Computed values

At the RPBE//r2SCAN+rVV10 level, the etch step (*O)2SiF2 + CHF3(g) → (*O)SiF3 + *OCHF2 (CHF3 breaking the Si-O back bond; once the site has reacted with 1 HF) on a-SiO2 with F at an areal density of 4.1 × 10¹⁴ cm⁻² (at the silicon atom that originally has 1.56 and 1.57 Å Si-F bonds and 1.60 and 1.60 Å Si-O bonds, losing the 1.60 Å bond, 1.45 nm² per cell) (remark: not checked against measurements; one patch of a glass that a learned potential made; one site of one small amorphous model; the surface is metastable, as it has a lower form) shows an initial-state adsorption energy E_ad (negative for binding) of 0.23 eV, a ΔE_rxn from isolated reactants to product of 0.24 eV and a reaction energy ΔE at the best site identified (product minus isolated reactants) of 0.31 eV.
At the RPBE//r2SCAN+rVV10 level, the reaction Al-N-H* + SiH2I2 → Al-N-SiH2I* + HI (next cycle's ligand exchange; following N-H* + AlMe3 → N-AlMe2* + CH4 and then N-AlMe2* + NH3 → N-AlMe(NH2)* + CH4 and then N-AlMe(NH2)* + NH3 → N-Al(NH2)2* + CH4; the grafted Al is bonded to one N and two NH2 of the surface) on β-Si3N4(0001) with 6.0 NH2 and 6.0 NH per nm² (1.50 nm² cell) (remark: not checked against measurements) shows a reactant E_ad (negative for exothermic adsorption) of -0.72 eV, a ΔE_rxn (separated reactants → separated products) of 0.18 eV, a final-state energy with the by-product desorbed, referenced to the isolated reactants (best site found) of 0.04 eV, a reaction energy ΔE from non-interacting reactants to adsorbed products, desorption not included of -0.37 eV and a gaseous product desorption energy of 0.54 eV.
According to RPBE//r2SCAN+rVV10, the reaction SiF4(g) → SiF3* + F* (dissociative adsorption) at the two atoms of one dimer (bare Ge and bare Ge) on 2×1-reconstructed Ge(001), otherwise H-terminated (2.56 nm² surface cell) (remark: not checked against measurements) has a pre-reaction adsorption energy, negative when bound of 0.24 eV and an energy of reaction, from isolated reactants to product of -0.09 eV.
According to HSE06-D3(BJ)//r2SCAN+rVV10, the reaction PH3(g) → PH2* + H* (dissociative adsorption; PH2 goes to the Al atom and H to the N atom) at two bonded surface atoms (bare Al and bare N) on clean (10-10) AlN (1.23 nm² supercell) (remark: not checked against measurements) has a reactant E_ad (negative for exothermic adsorption) of -1.28 eV and a reaction energy ΔE_r with respect to the isolated reactants of -2.67 eV.